{"compound": "CdHgZn3Se5", "space_group": "Imm2", "method": "PBEsol+D3", "hole mass (harmonic mean over directions) [m_e]": 0.148}